monoclinic KLiPaS3 (P21/m, monoclinic) by r2SCAN+rVV10 -> electron mass (along b) 5.1 m_e, electron mass (at 6° from a) 15 m_e
NaTbP2S6 (P-1) by r²SCAN -> electron mass (at 5° from [01−1]) 0.71 m_e, electron mass (at 13° from the normal to the bc plane) 1.5 m_e, electron mass (at 16° from [011]) 1.9 m_e